- orthorhombic La3Pd in Cmcm, No. 63, neutral missing lanthanum atom (14-fold site), 24-atom cell, Pd-rich: hybrid DFT (HSE06) (remark: doubtful: it includes the strain energy of another functional's geometry) energy of formation 0.99 eV
- tetragonal Ir2TaZr in P4/mmm, No. 123, neutral zirconium on the tantalum site, 32-atom cell, from the pure elements: r2SCAN+SOC (remark: doubtful: it includes the strain energy of another functional's geometry) energy of formation -0.23 eV
- hexagonal BaGe4Pd6 in P-6m2, No. 187, neutral missing germanium atom (9-fold site), 33-atom cell, from the pure elements: DFT (PBEsol) energy of formation 2.17 eV
- hexagonal Pt2Sn2Zn3 in P63/mmc, No. 194, neutral platinum on the zinc site (9-fold site), 42-atom cell, from the pure elements: PET-MAD-S 1.6 (machine-learned potential) energy of formation 0.41 eV
- tetragonal As2LaO8Sr in I-4, No. 82, neutral strontium self-interstitial, 24-atom cell, from the pure elements: mBEEF (remark: doubtful: it includes the strain energy of another functional's geometry) energy of formation -4.57 eV
- cubic Au3Sn4U3 in I-43d, No. 220, neutral missing tin atom, 40-atom cell, from the pure elements: MACE-MPA-0 (machine-learned potential) (remark: not the ground state) energy of formation 1.71 eV
- hexagonal PtRh3 in P63/mmc, No. 194, neutral rhodium on the platinum site, 24-atom cell, Pt-rich: vdW-DF3-opt1 (remark: doubtful: it includes the strain energy of another functional's geometry) energy of formation -0.05 eV
- tetragonal AgLaOSe in P4/nmm, No. 129, neutral missing lanthanum atom, 32-atom cell, from the pure elements: DFT (PBEsol) energy of formation 9.66 eV